{"compound": "PaCuPO", "space_group": "P4/nmm", "method": "DFT (r2SCAN)", "electrons per atom (filled shells, Pa 6d)": 2.1, "band centre from the Fermi level (filled shells, Pa 6d) [eV]": -5.42, "electrons per atom (filled shells, Pa 5f)": 1.8, "band centre from the Fermi level (filled shells, Pa 5f) [eV]": -2.12, "electrons per atom (filled shells, Cu 3d)": 9.7, "band centre from the Fermi level (filled shells, Cu 3d) [eV]": -3.99}
{"compound": "Cr(BF4)2", "space_group": "C2/m", "method": "r2SCAN+U+rVV10", "electrons per atom (filled shells, Cr 3d)": 4.2, "band centre from the valence band top (filled shells, Cr 3d) [eV]": -1.34, "electrons per atom (filled shells, B 2p)": 0.8, "band centre from the valence band top (filled shells, B 2p) [eV]": -8.12, "electrons per atom (filled shells, F 2p)": 5.5, "band centre from the valence band top (filled shells, F 2p) [eV]": -5.91}
{"compound": "InTa2F11", "space_group": "Ibam", "method": "DFT (r2SCAN)", "electrons per atom (filled shells, F 2p)": 5.5, "band centre from the valence band top (filled shells, F 2p) [eV]": -4.59}
{"compound": "ScRuIr2B", "space_group": "P4/mmm", "method": "DFT (r2SCAN)", "electrons per atom (filled shells, Sc 3d)": 1.7, "band centre from the Fermi level (filled shells, Sc 3d) [eV]": -2.50, "electrons per atom (filled shells, Ru 4d)": 7.3, "band centre from the Fermi level (filled shells, Ru 4d) [eV]": -2.42, "electrons per atom (filled shells, Ir 5d)": 7.9, "band centre from the Fermi level (filled shells, Ir 5d) [eV]": -3.35}
{"compound": "FeC4O4·2H2O", "space_group": "R-3", "method": "r2SCAN+U+rVV10", "electrons per atom (filled shells, O 2p)": 4.9, "band centre from the valence band top (filled shells, O 2p) [eV]": -5.77}
{"compound": "Pt2TiGa", "space_group": "Pmmn", "method": "DFT (r2SCAN)", "electrons per atom (filled shells, Ga 4p)": 2.5, "band centre from the Fermi level (filled shells, Ga 4p) [eV]": -4.28}
{"compound": "Ge3As2P", "space_group": "C2/m", "method": "r2SCAN+rVV10", "electrons per atom (filled shells, Ge 4s)": 1.3, "band centre from the valence band top (filled shells, Ge 4s) [eV]": -9.59, "electrons per atom (filled shells, Ge 4p)": 2.5, "electrons per atom (filled shells, As 4s)": 1.7, "band centre from the valence band top (filled shells, As 4s) [eV]": -10.81, "electrons per atom (filled shells, As 4p)": 3.4}
{"compound": "Er3Si3O10F", "space_group": "P2_1/c", "method": "DFT (r2SCAN)", "electrons per atom (filled shells, Er 5d)": 1.1, "band centre from the valence band top (filled shells, Er 5d) [eV]": -3.00, "electrons per atom (filled shells, Si 3p)": 0.9, "band centre from the valence band top (filled shells, Si 3p) [eV]": -4.01, "electrons per atom (filled shells, O 2p)": 5.1, "band centre from the valence band top (filled shells, O 2p) [eV]": -2.32}
{"compound": "MgAg7Ga2Sn2", "space_group": "Cmmm", "method": "DFT (r2SCAN)", "electrons per atom (filled shells, Sn 5s)": 1.5, "band centre from the Fermi level (filled shells, Sn 5s) [eV]": -7.22, "electrons per atom (filled shells, Sn 5p)": 2.8, "band centre from the Fermi level (filled shells, Sn 5p) [eV]": -3.38}
{"compound": "ZnCrTiS4", "space_group": "Imma", "method": "DFT (r2SCAN)", "electrons per atom (filled shells, S 3p)": 4.8, "band centre from the valence band top (filled shells, S 3p) [eV]": -3.98}
{"compound": "V8MoCr2", "space_group": "C2/m", "method": "DFT (r2SCAN)", "electrons per atom (filled shells, V 3d)": 4.0, "band centre from the Fermi level (filled shells, V 3d) [eV]": -1.45, "electrons per atom (filled shells, Mo 4d)": 5.5, "band centre from the Fermi level (filled shells, Mo 4d) [eV]": -2.23, "electrons per atom (filled shells, Cr 3d)": 5.2, "band centre from the Fermi level (filled shells, Cr 3d) [eV]": -1.72}
{"compound": "Ca2GeSi", "space_group": "Amm2", "method": "DFT (r2SCAN)", "electrons per atom (filled shells, Ge 4s)": 1.6, "band centre from the Fermi level (filled shells, Ge 4s) [eV]": -8.87, "electrons per atom (filled shells, Ge 4p)": 3.6, "band centre from the Fermi level (filled shells, Ge 4p) [eV]": -2.83, "electrons per atom (filled shells, Si 3p)": 3.6, "band centre from the Fermi level (filled shells, Si 3p) [eV]": -2.71}
{"compound": "Sr2AgIn8", "space_group": "P4/mmm", "method": "DFT (r2SCAN)", "electrons per atom (filled shells, Ag 4d)": 9.7, "band centre from the Fermi level (filled shells, Ag 4d) [eV]": -5.58, "electrons per atom (filled shells, In 5s)": 1.3, "band centre from the Fermi level (filled shells, In 5s) [eV]": -5.11, "electrons per atom (filled shells, In 5p)": 2.1, "band centre from the Fermi level (filled shells, In 5p) [eV]": -2.60}
{"compound": "Cs2KTlCl6", "space_group": "Fm-3m", "method": "r2SCAN+rVV10", "electrons per atom (filled shells, Cs 5p)": 6.0, "band centre from the valence band top (filled shells, Cs 5p) [eV]": -5.95, "electrons per atom (filled shells, K 3p)": 6.0, "band centre from the valence band top (filled shells, K 3p) [eV]": -10.86, "electrons per atom (filled shells, Tl 6s)": 1.0, "band centre from the valence band top (filled shells, Tl 6s) [eV]": -5.57}
{"compound": "RbCuScSe3", "space_group": "Cmcm", "method": "r2SCAN+rVV10", "electrons per atom (filled shells, Rb 4p)": 6.0, "band centre from the Fermi level (filled shells, Rb 4p) [eV]": -10.57, "electrons per atom (filled shells, Cu 3d)": 9.6, "band centre from the Fermi level (filled shells, Cu 3d) [eV]": -2.28, "electrons per atom (filled shells, Sc 3d)": 1.7, "electrons per atom (filled shells, Se 4p)": 4.8}
{"compound": "RbCaFe4As4", "space_group": "P4/mmm", "method": "DFT (r2SCAN)", "electrons per atom (filled shells, Rb 4p)": 6.0, "band centre from the Fermi level (filled shells, Rb 4p) [eV]": -11.93, "electrons per atom (filled shells, Fe 3d)": 6.7, "band centre from the Fermi level (filled shells, Fe 3d) [eV]": -2.83, "electrons per atom (filled shells, As 4s)": 1.7, "band centre from the Fermi level (filled shells, As 4s) [eV]": -11.16}
{"compound": "Ca3GeS4", "space_group": "Pmm2", "method": "DFT (r2SCAN)", "electrons per atom (filled shells, Ge 4s)": 1.9, "band centre from the valence band top (filled shells, Ge 4s) [eV]": -6.51, "electrons per atom (filled shells, Ge 4p)": 1.8, "electrons per atom (filled shells, S 3p)": 5.2, "band centre from the valence band top (filled shells, S 3p) [eV]": -2.53}
{"compound": "La4SbP3", "space_group": "Pmmm", "method": "r2SCAN+rVV10", "electrons per atom (filled shells, La 5d)": 1.9, "electrons per atom (filled shells, La 4f)": 0.2, "band centre from the Fermi level (filled shells, La 4f) [eV]": -1.18, "electrons per atom (filled shells, Sb 5s)": 1.5, "band centre from the Fermi level (filled shells, Sb 5s) [eV]": -8.28, "electrons per atom (filled shells, Sb 5p)": 3.8}
{"compound": "Rb2NpBr6", "space_group": "P4/mnc", "method": "r2SCAN+U", "electrons per atom (filled shells, Rb 4p)": 6.0, "band centre from the valence band top (filled shells, Rb 4p) [eV]": -9.37, "electrons per atom (filled shells, Np 6d)": 2.3, "electrons per atom (filled shells, Np 5f)": 3.8, "band centre from the valence band top (filled shells, Np 5f) [eV]": -0.79, "electrons per atom (filled shells, Br 4p)": 5.4}
{"compound": "CdAlSbPo", "space_group": "R3m", "method": "r2SCAN+rVV10", "electrons per atom (filled shells, Cd 4d)": 10, "band centre from the valence band top (filled shells, Cd 4d) [eV]": -8.69, "electrons per atom (filled shells, Al 3p)": 1.8, "electrons per atom (filled shells, Sb 5s)": 1.5, "band centre from the valence band top (filled shells, Sb 5s) [eV]": -9.44, "electrons per atom (filled shells, Sb 5p)": 3.8}
{"compound": "NaTl2WF6", "space_group": "C2/m", "method": "r2SCAN+U", "electrons per atom (filled shells, Tl 6s)": 1.9, "band centre from the valence band top (filled shells, Tl 6s) [eV]": -4.19, "electrons per atom (filled shells, Tl 6p)": 0.4, "band centre from the valence band top (filled shells, Tl 6p) [eV]": -5.23, "electrons per atom (filled shells, W 5d)": 3.8, "band centre from the valence band top (filled shells, W 5d) [eV]": -2.50}
{"compound": "C10H8N4", "space_group": "P-1", "method": "r2SCAN+rVV10", "electrons per atom (filled shells, C 2p)": 2.7, "band centre from the valence band top (filled shells, C 2p) [eV]": -4.71, "electrons per atom (filled shells, H 1s)": 0.7, "band centre from the valence band top (filled shells, H 1s) [eV]": -5.62, "electrons per atom (filled shells, N 2p)": 3.4, "band centre from the valence band top (filled shells, N 2p) [eV]": -3.64}
{"compound": "ThPaN3", "space_group": "Pnma", "method": "DFT (r2SCAN)", "electrons per atom (filled shells, Th 6d)": 1.7, "band centre from the valence band top (filled shells, Th 6d) [eV]": -2.66, "electrons per atom (filled shells, Th 5f)": 0.6, "band centre from the valence band top (filled shells, Th 5f) [eV]": -1.74, "electrons per atom (filled shells, Pa 6d)": 1.9, "band centre from the valence band top (filled shells, Pa 6d) [eV]": -2.96}
{"compound": "LaRhHg", "space_group": "Cmcm", "method": "DFT (r2SCAN)", "electrons per atom (filled shells, Hg 5d)": 9.9, "band centre from the Fermi level (filled shells, Hg 5d) [eV]": -7.55}
{"compound": "CuV2Te4", "space_group": "Pm", "method": "DFT (r2SCAN)", "electrons per atom (filled shells, Cu 3d)": 9.8, "band centre from the Fermi level (filled shells, Cu 3d) [eV]": -2.64, "electrons per atom (filled shells, V 3d)": 3.8, "band centre from the Fermi level (filled shells, V 3d) [eV]": -1.44, "electrons per atom (filled shells, Te 5s)": 1.8, "band centre from the Fermi level (filled shells, Te 5s) [eV]": -11.14}
{"compound": "KSr(CO3)F (potassium strontium fluorocarbonate)", "space_group": "P-6m2", "method": "DFT (r2SCAN)", "electrons per atom (filled shells, K 3p)": 6.0, "band centre from the valence band top (filled shells, K 3p) [eV]": -12.12, "electrons per atom (filled shells, C 2p)": 1.4, "band centre from the valence band top (filled shells, C 2p) [eV]": -5.60, "electrons per atom (filled shells, O 2p)": 4.9, "band centre from the valence band top (filled shells, O 2p) [eV]": -2.77}
{"compound": "ZnMnTiS4", "space_group": "Imma", "method": "DFT (r2SCAN)", "electrons per atom (filled shells, S 3p)": 4.9, "band centre from the Fermi level (filled shells, S 3p) [eV]": -3.59}
{"compound": "Ba2CdS2I2", "space_group": "I4/mmm", "method": "r2SCAN+rVV10", "electrons per atom (filled shells, I 5p)": 5.7, "band centre from the valence band top (filled shells, I 5p) [eV]": -3.30}
{"compound": "Fe3Pt7", "space_group": "C2/m", "method": "DFT (r2SCAN)", "electrons per atom (filled shells, Fe 3d)": 6.4, "band centre from the Fermi level (filled shells, Fe 3d) [eV]": -3.78, "electrons per atom (filled shells, Pt 5d)": 9.0, "band centre from the Fermi level (filled shells, Pt 5d) [eV]": -3.55}
{"compound": "CaMg2Ti2O7", "space_group": "Imm2", "method": "DFT (r2SCAN)", "electrons per atom (filled shells, Ti 3d)": 2.0, "band centre from the valence band top (filled shells, Ti 3d) [eV]": -3.38, "electrons per atom (filled shells, O 2p)": 5.1, "band centre from the valence band top (filled shells, O 2p) [eV]": -2.53}
{"compound": "BaAgNbSe4", "space_group": "P21/m", "method": "r2SCAN+rVV10", "electrons per atom (filled shells, Ag 4d)": 9.8, "band centre from the valence band top (filled shells, Ag 4d) [eV]": -3.51, "electrons per atom (filled shells, Ba 5p)": 6.0, "band centre from the valence band top (filled shells, Ba 5p) [eV]": -13.12, "electrons per atom (filled shells, Nb 4d)": 4.0, "electrons per atom (filled shells, Se 4p)": 4.7}
{"compound": "Sc4AsPTe2", "space_group": "P2/m", "method": "DFT (r2SCAN)", "electrons per atom (filled shells, Sc 3d)": 1.9, "band centre from the Fermi level (filled shells, Sc 3d) [eV]": -2.92, "electrons per atom (filled shells, As 4s)": 1.6, "band centre from the Fermi level (filled shells, As 4s) [eV]": -11.53, "electrons per atom (filled shells, As 4p)": 4.1, "band centre from the Fermi level (filled shells, As 4p) [eV]": -3.42}